* a shorted capacitor of wurtzite Al0.67Sc0.33N (0001) between Mo(110) electrodes, 8 cation planes thick, ordered alloy with zigzag chains of the rarer cation, bcc Mo strained to fit the film, abrupt single-domain model, with 1 N added for each outermost cation at its top interface: RPBE on r2SCAN+rVV10 geometries (remark: not checked against measurements; an electrode reconstructed) difference between the polarities in the two interfaces' mean electron barrier (polarized up minus down) -0.12 eV, energy difference between the polarities (polarized up minus down) -1.78 J/m²
* short-circuited TiN(111)/Hf0.5Zr0.5O2(001)/TiN(111) capacitor with a polar Pca2_1 film and Ti-terminated electrodes, 8 cation planes thick, ordered alloy, rock-salt TiN strained to fit the film, abrupt single-domain model, polarization counted from cubic fluorite, with Ti in place of all the outermost cations at its top interface: RPBE on r2SCAN+rVV10 geometries (remark: not checked against measurements; sensitive to spin) difference between the polarities in the two interfaces' mean electron barrier (polarized up minus down) -0.11 eV
* W/o-Hf0.5Zr0.5O2/W stack in short circuit ((001)-oriented Pca2_1 film, (110)-oriented metal), 8 cation planes thick, ordered alloy, bcc W strained to fit the film, abrupt single-domain model, polarization counted from cubic fluorite, with Al in place of all the outermost cations and 1/2 O removed for each outermost cation at its top interface: r2SCAN+rVV10 (remark: not checked against measurements) difference between the polarities in the two interfaces' mean electron barrier (polarized up minus down) -0.67 eV, energy difference between the polarities (polarized up minus down) -0.42 J/m², voltage on the top electrode that makes both polarities equally stable (to first order) 0.40 V
* short-circuited TiN(111)/Al0.67Sc0.33N(0001)/TiN(111) capacitor with a wurtzite film and Ti-terminated electrodes, 8 cation planes thick, ordered alloy with zigzag chains of the rarer cation, rock-salt TiN strained to fit the film, abrupt single-domain model, with 1 N added for each outermost cation at its top interface: RPBE on r2SCAN+rVV10 geometries (remark: not checked against measurements; the electrode is strained by up to 5.6%; an electrode reconstructed) difference between the polarities in the two interfaces' mean electron barrier (polarized up minus down) -0.48 eV, energy difference between the polarities (polarized up minus down) -2.05 J/m²